Formula & Space group & Case & Method & Remark & Result \\
\hline
Ba$_{2}$N$_{2}$F & C2/c, monoclinic & (001) plane strained biaxially by +2% & OFR2 & - & electronic DOS in a window of about ±0.2 eV centered on the Fermi energy 0.396 states/eV per atom \\
CaAl$_{3}$Zn & I4mm, tetragonal & lattice fixed to that of CaMg$_{3}$Zn & AM05 & - & electronic DOS in a window of about ±0.2 eV centered on the Fermi energy 0.365 states/eV per atom \\
Hf$_{2}$SiC & P6$_{3}$/mmc, hexagonal & lattice fixed to that of Hf$_{2}$SiN & BEEF-vdW & - & electronic DOS in a window of about ±0.2 eV centered on the Fermi energy 0.305 states/eV per atom \\
RaAu$_{2}$Br$_{6}$ & Immm, orthorhombic & - & DFT (r2SCAN) & - & electronic DOS in a window of about ±0.2 eV centered on the Fermi energy 0.157 states/eV per atom \\
ZrN & P6$_{3}$/mmc, hexagonal & - & WC & - & electronic DOS in a window of about ±0.2 eV centered on the Fermi energy 0.279 states/eV per atom; average Fermi velocity 4.842 10⁵ m/s \\
Cd$_{3}$Sn & P4/mmm, tetragonal & lattice fixed to that of In$_{3}$Sn & MS-B86bl & doubtful & electronic DOS in a window of about ±0.2 eV centered on the Fermi energy 0.458 states/eV per atom; average Fermi velocity 11.84 10⁵ m/s \\
SrAu$_{2}$Zn & R$\bar{3}$m, rhombohedral & - & r2SCAN+D3(BJ)-ATM & - & electronic DOS in a window of about ±0.2 eV centered on the Fermi energy 0.364 states/eV per atom; average Fermi velocity 8.545 10⁵ m/s \\
Y$_{2}$Rh & Fm$\bar{3}$m, cubic & - & DFT-PBEsol & - & electronic DOS in a window of about ±0.2 eV centered on the Fermi energy 0.971 states/eV per atom; average Fermi velocity 4.231 10⁵ m/s \\
InAl$_{3}$N$_{2}$As$_{2}$ & P3m1, trigonal & - & DFT-PBEsol & - & electronic DOS in a window of about ±0.2 eV centered on the Fermi energy 0.110 states/eV per atom \\
VTiCN & P2/m, monoclinic & - & DFT (r2SCAN) & - & electronic DOS in a window of about ±0.2 eV centered on the Fermi energy 0.416 states/eV per atom \\
SrCaAg$_{2}$ & P4/mmm, tetragonal & - & optB88-vdW & - & electronic DOS in a window of about ±0.2 eV centered on the Fermi energy 0.763 states/eV per atom; direction-averaged Drude plasma frequency 5.574 eV; intraband plasma energy for polarisation parallel to the basal plane 5.555 eV; Drude plasma frequency for light polarized along c 5.611 eV; direction-averaged resistivity scaling figure of merit (ρ$_{0λ}$) 11.25 10⁻¹⁶ Ω m²; ρ$_{0λ}$ within the basal plane 10.99 10⁻¹⁶ Ω m² \\
CsCl-type RhIn & Pm-3m & - & DFT (LDA) & - & electronic DOS in a window of about ±0.2 eV centered on the Fermi energy 0.612 states/eV per atom; average Fermi velocity 4.020 10⁵ m/s \\
Ca$_{2}$RhNiZn & Imm2, orthorhombic & external pressure of 9 GPa & r2SCAN+rVV10 & - & electronic DOS in a window of about ±0.2 eV centered on the Fermi energy 0.379 states/eV per atom \\
Ca$_{6}$InGaO$_{2}$ & Fm$\bar{3}$m, cubic & external pressure of 1 GPa & DFT-PBEsol & - & electronic DOS in a window of about ±0.2 eV centered on the Fermi energy 0.740 states/eV per atom \\
Lu$_{2}$WMo & P4mm, tetragonal & - & r2SCAN-L & - & electronic DOS in a window of about ±0.2 eV centered on the Fermi energy 0.775 states/eV per atom; average Fermi velocity 3.688 10⁵ m/s \\
V$_{4}$SnN$_{2}$O & P$\bar{6}$m2, hexagonal & - & OFR2 & - & electronic DOS in a window of about ±0.2 eV centered on the Fermi energy 0.836 states/eV per atom \\